{"formula": "TiTaMoIr", "sg": "F-43m", "case": "(110) surface, 8.9 Å film", "xc": "HSE06", "remark": "doubtful: it includes the strain energy of another functional's geometry", "γ_surf [J m⁻²]": 3.12}